DFT results

r2SCAN+rVV10 predicts that the reaction Si-Si + NH3 → Si-NH2 + H-Si of one molecule with one Si-Si bond in hydrogenated amorphous silicon, with 10% H (modelled as H12Si108) (at one 2.33 Å bond picked as typical, with the attacked Si bonded to 4 Si, and the leaving Si to 4 Si at angles of 98°, 99° and 102° to the bond) (remark: a learned potential made the glass; other bonds change too; some cells of the glass have a lower form) has a zero-point energy (ZPE) contribution to the transition state energy, referenced to the isolated molecule and the empty glass of -0.08 eV and a ΔE_ZPE for the reaction (starting from the free gas and the empty glass) of 0.00 eV. r2SCAN+rVV10 gives the reaction B-C + H2 → B-H + H-C of one molecule with one B-C bond in H-containing amorphous SiBCN (8 at.% H, simulated as Si28B24N54C8H10) (at one 1.61 Å bond picked as typical, with the attacked B bonded to 2 N and 1 C, and the leaving C to 1 B and 3 Si at angles of 102°, 110° and 132° to the bond) (remark: the glass is a bond-switching model; other bonds change too; this glass's gap and easiest reactions may be those of defects) a zero-point energy (ZPE) contribution to the transition state energy, referenced to the isolated molecule and the empty glass of 0.16 eV. r2SCAN+rVV10 predicts that the reaction Si-O + HF → Si-F + H-O of one molecule with one Si-O bond in porous organosilicate glass (SiCOH) with two methyl groups to three Si (modelled as Si27C18O45H54) (at one 1.63 Å bond picked for a low product, with the attacked Si bonded to 3 O and 1 C, and the leaving O to 2 Si at an angle of 138° to the bond) (remark: the glass is a bond-switching model; the highest of 2 saddles) has a zero-point energy (ZPE) contribution to the transition state energy, referenced to the isolated molecule and the empty glass of 0.01 eV. r2SCAN+rVV10 predicts that the reaction Hf-O + HF → Hf-F + H-O of one molecule with one Hf-O bond in Hf2Si2O5N2 with an amorphous structure (at one 2.04 Å bond picked for a low transition state, with the attacked Hf bonded to 2 N and 3 O, and the leaving O to 3 Hf at angles of 100° and 143° to the bond) (remark: a learned potential made the glass; rough, as the saddle's unstable mode wasn't resolved; the attacked bond doesn't fully break) has a zero-point energy (ZPE) contribution to the transition state energy, referenced to the isolated molecule and the empty glass of 0.04 eV. r2SCAN+rVV10 predicts that the reaction Zn-O + H2O → Zn-OH + H-O of one molecule with one Zn-O bond in InGaZnO4 with an amorphous structure (at one 1.97 Å bond picked for a low transition state, with the attacked Zn bonded to 4 O, and the leaving O to 2 Zn and 2 In at angles of 84°, 113° and 166° to the bond) (remark: a learned potential made the glass; other bonds change too; the attacked bond doesn't fully break) has a zero-point energy (ZPE) contribution to the transition state energy, referenced to the isolated molecule and the empty glass of 0.03 eV and a ΔE_ZPE for the reaction (starting from the free gas and the empty glass) of 0.13 eV. r2SCAN+rVV10 predicts that the reaction Si-C + H2O → Si-OH + H-C of one molecule with one Si-C bond in Si46N32C26H28 model of a-SiCN:H at 21 at% H (at one 1.9 Å bond picked as typical, with the attacked Si bonded to 2 N and 2 C, and the leaving C to 2 H and 2 Si at angles of 107°, 110° and 112° to the bond) (remark: the glass is a bond-switching model; this glass's gap and easiest reactions may be those of defects) has a zero-point energy (ZPE) contribution to the transition state energy, referenced to the isolated molecule and the empty glass of 0.00 eV and a ΔE_ZPE for the reaction (starting from the free gas and the empty glass) of 0.17 eV. r2SCAN+rVV10 predicts that the reaction Si-O + H2O → Si-OH + H-O of one molecule with one Si-O bond in ZrSiO4 with an amorphous structure (at one 1.58 Å bond picked as typical, with the attacked Si bonded to 4 O, and the leaving O to 1 Si and 1 Zr at an angle of 140° to the bond) (remark: a learned potential made the glass; other bonds change too; the attacked bond doesn't fully break) has a zero-point energy (ZPE) contribution to the transition state energy, referenced to the isolated molecule and the empty glass of 0.01 eV and a ΔE_ZPE for the reaction (starting from the free gas and the empty glass) of 0.12 eV. r2SCAN+rVV10 predicts that the reaction Si-O + H2O → Si-OH + H-O of one molecule with one Si-O bond in amorphous SiOₓ with x = 1.5 (modelled as Si44O66) (at one 1.65 Å bond picked for a low transition state, with the attacked Si bonded to 3 O and 1 Si, and the leaving O to 2 Si at an angle of 121° to the bond) (remark: the glass is a bond-switching model; the highest of 2 saddles) has a zero-point energy (ZPE) contribution to the transition state energy, referenced to the isolated molecule and the empty glass of 0.00 eV. r2SCAN+rVV10 gives the reaction HfCp(NMe2)3 → Hf(C5H5)(NMe2)2* + NMe2* (dissociative adsorption) on bare HfO2(-111) slab of the monoclinic polymorph (1.31 nm² cell) (remark: the saddle covers only a later part of the step; the saddle may be that of another motion) a ZPE correction to the apparent activation barrier, measured from the separated reactants of 0.01 eV. r2SCAN+rVV10 gives the reaction Si-N + HBr → Si-Br + H-N of one molecule with one Si-N bond in Si2N2O with an amorphous structure (at one 1.73 Å bond picked for a low transition state, with the attacked Si bonded to 1 O and 3 N, and the leaving N to 3 Si at angles of 93° and 156° to the bond) (remark: a learned potential made the glass; the highest of 2 saddles; rough, as the saddle's unstable mode wasn't resolved; the attacked bond doesn't fully break; a higher saddle may lie on the way) a zero-point energy (ZPE) contribution to the transition state energy, referenced to the isolated molecule and the empty glass of 0.11 eV. r2SCAN+rVV10 predicts that the reaction Si-O + H2 → Si-H + H-O of one molecule with one Si-O bond in HfSiO4 with an amorphous structure (at one 1.6 Å bond picked for a low product, with the attacked Si bonded to 4 O, and the leaving O to 2 Si at an angle of 130° to the bond) (remark: a learned potential made the glass; the attacked bond doesn't fully break) has a zero-point energy (ZPE) contribution to the transition state energy, referenced to the isolated molecule and the empty glass of 0.10 eV and a ΔE_ZPE for the reaction (starting from the free gas and the empty glass) of 0.26 eV. r2SCAN+rVV10 predicts that the reaction Ti-O + H2O → Ti-OH + H-O of one molecule with one Ti-O bond in TiO2 with an amorphous structure (at one 1.82 Å bond picked for a low product, with the attacked Ti bonded to 5 O, and the leaving O to 2 Ti at an angle of 146° to the bond) (remark: a learned potential made the glass; other bonds change too; the attacked bond doesn't fully break) has a zero-point energy (ZPE) contribution to the transition state energy, referenced to the isolated molecule and the empty glass of 0.04 eV and a ΔE_ZPE for the reaction (starting from the free gas and the empty glass) of 0.13 eV. r2SCAN+rVV10 predicts that the etch step *Al + *OH + HF(g) + HF(g) → *Al-F + HF(g) + H2O(g) (HF turning OH into H2O, with a second HF as the proton's relay) on amorphous Al2O3 with 7.2 OH per nm² (1.11 nm² cell) (remark: one patch of a glass that a learned potential made; the surface is metastable, as it has a lower form) has a zero-point vibrational energy correction to the TS energy, with separated reactants as the zero of energy of 0.15 eV and a ΔZPE of reaction (separated reactants → separated products) of 0.02 eV. r2SCAN+rVV10 predicts that the reaction Si-O + HF → Si-F + H-O of one molecule with one Si-O bond in borosilicate glass with an atomic ratio B:Si = 4:15 (modeled as Si30B8O72) (at one 1.62 Å bond picked for a low transition state, with the attacked Si bonded to 4 O, and the leaving O to 2 Si at an angle of 130° to the bond) (remark: the glass is a bond-switching model; the attacked bond doesn't fully break) has a zero-point energy (ZPE) contribution to the transition state energy, referenced to the isolated molecule and the empty glass of 0.00 eV and a ΔE_ZPE for the reaction (starting from the free gas and the empty glass) of 0.10 eV. r2SCAN+rVV10 gives the reaction Si-O + HF → Si-F + H-O of one molecule with one Si-O bond in borophosphosilicate glass with a 3:2:14 molar ratio of boron to phosphorus to silicon (model composition Si28B6P4O75) (at one 1.6 Å bond picked for a low transition state, with the attacked Si bonded to 4 O, and the leaving O to 2 Si at an angle of 138° to the bond) (remark: the glass is a bond-switching model; the highest of 2 saddles) a zero-point energy (ZPE) contribution to the transition state energy, referenced to the isolated molecule and the empty glass of -0.03 eV. r2SCAN+rVV10 predicts that the etch step (*O)SiCl3 + HCl(g) + H2O(g) → *OH + H2O(g) + SiCl4(g) (HCl breaking the last Si-O back bond, with H2O as the proton's relay; once the site has reacted with 1 HCl) on geminal-silanol-terminated α-quartz SiO2(0001) (9.7 OH nm⁻²) (1.44 nm² cell) has a change in zero-point energy from the separated reactants to the transition state of 0.04 eV and a ΔZPE of reaction (isolated reactants to isolated products) of 0.11 eV.